r²SCAN predicts that BaLa2IrO6(O2) (space group P2/m, no. 10) has a DOS effective mass md* of the conduction band of 14 m0, a 300 K effective density of conduction-band states NC of 1.4e+21 cm⁻³, an energy separation to the next conduction band of the same spin of 0.00 eV, a hole effective mass mh* of 3.6 m0, a valence band DOS mass of 5.9 m0 and a VB effective density of states at 300 K of 3.6e+20 cm⁻³.

r2SCAN+rVV10 predicts that RbNaPbCl6 (space group P312) has a number of electrons in occupied 4p states per Rb atom of 6.0, a centroid of the occupied Rb 4p PDOS (E_VBM = 0) of -8.07 eV, a number of electrons in occupied 6s states per Pb atom of 1.3, a centroid of the occupied Pb 6s PDOS (E_VBM = 0) of -7.37 eV, a number of electrons in occupied 6p states per Pb atom of 1.6 and a number of electrons in occupied 3p states per Cl atom of 5.5.

r²SCAN predicts that La2PdPtGe4 (space group Amm2, no. 38) has a ⟨q_Bader⟩(La) of 1.58 e, a ⟨q_Bader⟩(Pd) of -0.84 e, a ⟨q_Bader⟩(Pt) of -1.26 e and a ⟨q_Bader⟩(Ge) of -0.26 e.

r2SCAN+rVV10 gives KCePdSe3 (space group P21/m) a principal component of the electric field gradient at the potassium site of -0.52 ×10²¹ V/m², a K quadrupolar asymmetry parameter ηQ of 0.77, a magnitude of the K quadrupole coupling constant of 0.753 MHz and a maximum potassium nuclear quadrupole resonance (NQR) frequency of 0.412 MHz.

r²SCAN gives Sc2PtAg (space group P4/mmm, no. 123) a resistivity–mean free path product along the worst axis of 9.03 ×10⁻¹⁶ Ω m².

r²SCAN gives HgTeF6 (space group P-31c) a valence-band separation Ev1 − Ev2 of 0.52 eV.

r2SCAN+rVV10 predicts that CuGa3As2Te2 (space group P-4m2) has a bulk modulus divided by modulus of rigidity of 1.84, a vl of 4.45 km s⁻¹, a vt of 2.50 km s⁻¹, an average speed of sound of 2.78 km s⁻¹, a θ_Debye of 285 K and a minimum lattice contribution to the thermal conductivity of 0.62 W/m-K.

r²SCAN predicts that Ca8PtAg2 (space group C2/m, no. 12) has an atomic volume of 31 A^3/atom.